DFT results

*CHCHCHCC + *O → *CCHCHCC + *OH on Mo(111) by harmonic transition-state theory on rev-vdW-DF2 (remark: this method missed its lab check on barriers) -> log10 of the forward reaction rate per site in s⁻¹ at unit coverages and 200 °C 5.0, log10 of the forward reaction rate per site in s⁻¹ at unit coverages and 300 °C 6.4, log10 of the forward reaction rate per site in s⁻¹ at unit coverages and 400 °C 7.5, log10(k_rev/s⁻¹) at 300 °C, per site at unit coverages 11.2
reaction Ru(EtCp)2* → Ru(cyclo[C(CHCH3)CHCHCHCH])(EtCp)* + H* on Ru(0001) precovered with 7.5 O per nm², slab cell with a surface area of 1.59 nm² by harmonic transition-state theory on rev-vdW-DF2 (remark: this method missed its lab check on clean surfaces' barriers; the barrier may be too high, as the path starts above the reactants' lowest state; may be too fast, as any rise to the separated fragments isn't counted) -> log10(k_f/s⁻¹) at 200 °C 4.6, log10(k_f/s⁻¹) at 300 °C 6.1, log10(k_f/s⁻¹) at 400 °C 7.1
the reaction Ir(Cp)* → Ir(cyclo[CCHCHCHCH])* + H* on Ir(211) by harmonic transition-state theory on optB88-vdW//rev-vdW-DF2 (remark: the same calculation in rev-vdW-DF2 missed its lab check on barriers) -> log10(k_f/s⁻¹) at 200 °C 6.3, log10(k_f/s⁻¹) at 300 °C 7.5, log10(k_f/s⁻¹) at 400 °C 8.3, log10(k_rev/s⁻¹) at 300 °C, per site at unit coverages 5.9
the reaction CH2CCCHCHC* → CHCCCHCHC* + H* on Rh(211) by harmonic transition-state theory on RPBE//rev-vdW-DF2 -> log10(k_f/s⁻¹) at 200 °C 5.8, log10(k_f/s⁻¹) at 300 °C 7.1, log10(k_f/s⁻¹) at 400 °C 8.0, log10(k_rev/s⁻¹) at 300 °C, per site at unit coverages 4.0